Simulation summary

With r2SCAN+rVV10, we obtain for C7H5NO5Sr (space group P-1, No. 2) an absolute value of the nuclear quadrupole coupling constant of nitrogen of 4.47 MHz and a highest pure quadrupole resonance frequency of nitrogen of 3.66 MHz.
With DFT-r2SCAN, we obtain for LaRu2SnP (space group P4/nmm) a number of 5d electrons per lanthanum atom in filled states of 2.1, an occupied La 5d band center relative to the Fermi level of -2.73 eV, a number of 4f electrons per lanthanum atom in filled states of 0.2, an occupied La 4f band center relative to the Fermi level of -1.72 eV, a number of 4d electrons per ruthenium atom in filled states of 7.5 and an occupied Ru 4d band center relative to the Fermi level of -2.35 eV.
Calculations on ScPO4·2H2O (space group P21/c) with DFT-r2SCAN yield an energy separation between the two highest valence bands of 0.00 eV.
With r2SCAN shifted to the HSE06 gap, we obtain for Ge2ClF4 (space group P1, No. 1) an index of refraction at 52° to the b-axis for a wavelength of 589 nm of 1.67, a n(589 nm) at 36° from the a axis of 1.72 and an index of refraction at 49° to the b-axis for a wavelength of 589 nm of 1.74.
Calculations on SrGaF5 (space group C2/c, No. 15) with DFT-r2SCAN yield an elastic constant C44 of 39.2 GPa, an elastic constant C55 of 49.1 GPa, an elastic constant C66 of 17.5 GPa, an elastic constant C15 of 52.6 GPa, an elastic constant C25 of -18.4 GPa and an elastic constant C35 of -21.5 GPa.
With r2SCAN+U, we obtain for Li4NiPtO6 (space group C2) an electron effective mass at 7° from [101] of 0.99 mₑ, an effective electron mass in the b direction of 2.1 mₑ and an electron effective mass at 6° from [10−1] of 7.7 mₑ.
Calculations on TlBiCu2Cl6 (space group R-3, No. 148) with r2SCAN+rVV10 shifted to the HSE06 gap yield an index of refraction at 589 nm for light polarized perpendicular to the c-axis of 2.19 and a refractive index along the c axis at 589 nm of 1.99.
With r2SCAN+rVV10 shifted to the HSE06 gap, we obtain for Cs2CeS3 (space group Cmcm, No. 63) a long-wavelength refractive index of 2.11, a high-frequency dielectric constant of 4.45, a 589 nm refractive index of 2.41, a long-wavelength birefringence of 0.147, an optical anisotropy Δn (589 nm) of 0.353 and an energy at which direct absorption first reaches 1 per micrometre of 2.32 eV.
Calculations on La4Ir2Au5 (space group P2/m, No. 10) with DFT-r2SCAN yield a NN Ir–Ir separation of 2.62 Å, a shortest Ir–Au bond length of 2.73 Å, a NN Au–Au separation of 2.78 Å and a shortest La–Ir bond length of 2.89 Å.
Calculations on Rb2CeCl4F2 (space group C2/m, No. 12) with r2SCAN+rVV10 yield a Bader partial charge averaged over Rb sites of 0.89 e, a Bader partial charge averaged over Ce sites of 2.37 e, a Bader partial charge averaged over Cl sites of -0.69 e and a Bader partial charge averaged over F sites of -0.69 e.
With r2SCAN+U, we obtain for Li2PuMo2O10 (space group P-1, No. 2) a ΔE_hull of 7 meV atom⁻¹ and a calculated density of 4.48 g/cm³.
Calculations on Mg6RhPt (space group I4/mmm, No. 139) with DFT-r2SCAN yield a shear modulus of elasticity of 34.0 GPa, a Young's modulus (Y) of 85.5 GPa, a transverse contraction ratio of 0.26, a calculated density of 4.94 g/cm³, a bulk modulus of elasticity of 53.5 GPa and a universal anisotropy factor A_U of 3.0.
Calculations on AgPtIrO6 (space group P-31c, No. 163) with DFT-r2SCAN yield a shortest Ir–O bond length of 1.93 Å, a shortest Pt–O bond length of 1.99 Å and a shortest Ag–O bond length of 2.30 Å.
With DFT-r2SCAN, we obtain for LaMgIrGe2 (space group I-4m2, No. 119) a formation energy per atom of -0.73 eV/atom.
Calculations on Ba8NiAu2 (space group C2/m, No. 12) with DFT-r2SCAN yield a spontaneous magnetization of 0.002 T and a spin polarisation at the Fermi level of -10 %.
With r2SCAN+rVV10, we obtain for C10H16N4O2 (space group P-1, No. 2) a number of 2p electrons per carbon atom in filled states of 2.7, a mean energy of the filled carbon 2p states measured from the valence band edge of -5.30 eV, a number of 1s electrons per hydrogen atom in filled states of 0.7, a mean energy of the filled hydrogen 1s states measured from the valence band edge of -5.13 eV, a number of 2p electrons per oxygen atom in filled states of 4.1 and a mean energy of the filled oxygen 2p states measured from the valence band edge of -4.58 eV.
With DFT-HSE06, we obtain for LiAgCl2 (space group P-4m2, No. 115) a calculated minimum direct band gap of 4.07 eV and a bandgap calculated with spin–orbit coupling (SOC) of 4.00 eV.
Calculations on KAg3Cl4 (space group I-42m, No. 121) with r2SCAN+rVV10 shifted to the HSE06 gap yield a calculated offset of the absorption onset above the band gap of 1.06 eV, an energy at which direct absorption first reaches 10 per micrometre of 4.58 eV, an α at 589 nm (direct transitions only) of 0.00 per μm and a theoretical maximum power conversion efficiency of a 0.5 μm thick solar cell from direct absorption of 1.5 %.
Calculations on TbCuPb (space group P6_3mc, No. 186) with DFT-r2SCAN yield a volume per atom of 22.4 Å^3/atom.
Calculations on ordered Ta0.5Nb0.5SiSb (space group P4mm, No. 99) with DFT-r2SCAN yield a Ta-5d N(E_F) per eV per Ta atom of 0.32, a Nb-4d N(E_F) per eV per Nb atom of 0.38, a Si-3p N(E_F) per eV per Si atom of 0.039, a Sb-5s N(E_F) per eV per Sb atom of 0.013 and a Sb-5p N(E_F) per eV per Sb atom of 0.078.
Calculations on Na3CaMg3AlF14 (space group R-3m, No. 166) with DFT-r2SCAN yield an absolute value of the nuclear quadrupole coupling constant of calcium of 5.09 MHz, a highest pure quadrupole resonance frequency of calcium of 1.09 MHz, an electric field gradient (EFG) V_zz at magnesium nuclei of -0.82 ×10²¹ V/m², an EFG asymmetry (Mg) of 0.94, an absolute value of the nuclear quadrupole coupling constant of magnesium of 3.96 MHz and a highest pure quadrupole resonance frequency of magnesium of 1.06 MHz.
Calculations on ScTiAl4 (space group F-43m) with DFT-r2SCAN yield a real dielectric function ε_1(633 nm) of 1.3 and an ε_2 at 633 nm of 33.
With DFT-r2SCAN, we obtain for beta-Zn2V2O7 (space group C2/m) (remark: elastically unstable) an elastic constant C46 of -42.7 GPa.
With DFT-HSE06, we obtain for Pr4Si3S12 (space group R3c, No. 161) (remark: 4f levels left out) a calculated minimum direct band gap of 2.99 eV.
Calculations on Ac2CoRhO6 (space group P2_1/c, No. 14) with r2SCAN+U yield a density of states at the Fermi energy including spin-orbit interaction of 0.19 per eV per atom.
Calculations on Cs2CaPuBr6 (space group Fm-3m, No. 225) with r2SCAN+U yield an absolute value of the nuclear quadrupole coupling constant of calcium of 0.045 MHz, a highest pure quadrupole resonance frequency of calcium of 0.010 MHz, an electric field gradient (EFG) V_zz at bromine nuclei of 7.03 ×10²¹ V/m², an EFG asymmetry (Br) of 0.05, an absolute value of the nuclear quadrupole coupling constant of bromine of 52.5 MHz and a highest pure quadrupole resonance frequency of bromine of 26.3 MHz.
With DFT-r2SCAN, we obtain for TmPtAs (space group P63/mmc) a volume per atom of 19.4 Å^3/atom.
Calculations on Na2C6O6S2Cl4·2H2O (space group P21/c) with r2SCAN+rVV10 yield a formation energy per atom of -0.90 eV/atom.
With r2SCAN+U, we obtain for ZnNiPtO4 (space group Imma) an electron effective mass m* of 0.48 mₑ.
Calculations on TiPd4Al3 (space group R-3m, No. 166) with DFT-r2SCAN yield a formation energy per atom of -0.81 eV/atom.
With r2SCAN+rVV10, we obtain for C8H7ClO (space group P2_12_12_1, No. 19) a number of 3p electrons per chlorine atom in filled states of 5.1 and a mean energy of the filled chlorine 3p states measured from the valence band edge of -3.10 eV.
Calculations on Ba2InNbO6 (space group Fm-3m) with DFT-r2SCAN yield a number of 4d electrons per niobium atom in filled states of 2.6, a mean energy of the filled niobium 4d states measured from the valence band edge of -3.20 eV, a number of 2p electrons per oxygen atom in filled states of 5.1 and a mean energy of the filled oxygen 2p states measured from the valence band edge of -1.69 eV.